Formula; Symmetry; Case; Functional; N(E) within ~0.2 eV of EF [states/eV per atom]; ΔE vs. the undeformed cell [meV atom⁻¹]; Uniaxial stress (+ tensile, − compressive) [GPa]
hexagonal InSnSb; P63mc; [0001] axis strained uniaxially by +2.4%; hybrid DFT (HSE06); 0.356; 2.617; 1.082